DFT results

In2Te2BrI (Cm) / r2SCAN+D3(BJ) / volume 37.8 Å³/atom
Hf2NiAl3 (R-3m) / r2SCAN / energy of formation -0.58 eV/atom
Mg2SnGeSe6 (R3) / HSE06 / energy of formation -0.64 eV/atom
TiSi4C5 (I-4) / GLLB-SC / computed smallest direct gap 3.184 eV
RbTaF6 (Fm-3m) / PBEsol / volume 25.9 Å³/atom
ZrCuSiAs-type CeCuOSe, constrained to the CeCuOTe lattice / PBEsol / density of states within about 0.2 eV of the Fermi level 1.828 states/eV per atom / spin polarisation near the Fermi level 99.91 % / largest spin moment on one atom 0.870 μB
PdAuNiSn2 (P3m1), ε_biax = +1% in the (10-10) plane / MS-PBEl / density of states within about 0.2 eV of the Fermi level 0.393 states/eV per atom
Zr2AuGa (I4/mmm) / PBEsol / energy of formation -0.57 eV/atom
HfNbC2 (R-3m), ε_biax = +2% in the (11-20) plane / HSE06 / computed band gap 0.00 eV
NiAs-type NbS (P63/mmc), +2% uniaxial strain along [1-100], other dimensions held / LDA / lowest optical phonon at the zone centre (negative if imaginary) 150.0 cm⁻¹
Ta8Co3Si (P422) / PBEsol / volume 15.3 Å³/atom
SrCa2MgO4 (Cmmm) / PBEsol / hole mass (harmonic mean over directions) 0.847 m_e / shear modulus (Hill average) 69.79 GPa / Young's modulus (Hill average) 173.9 GPa / highest zone-centre vibration of the computed cell 484.1 cm⁻¹ / Poisson's ratio (Hill average) 0.246 / longitudinal speed of sound in a polycrystal 7.188 km/s
Rb2Ca2PAs (P4mm) / HSE06 / energy of formation -0.90 eV/atom
CaAu2GaAl (I-4m2), constrained to the CaZn2GaAl lattice / PBEsol+D3(BJ) / density of states within about 0.2 eV of the Fermi level 0.432 states/eV per atom
ScZrN2 (P4/mmm), -1.5% uniaxial strain along [110] / PET-OMAD-S (machine-learned potential) / volume 11.3 Å³/atom
Sc4PAsBi2 (P2/m), at a pressure of 1.5 GPa / HSE06 / density of states within about 0.2 eV of the Fermi level 0.153 states/eV per atom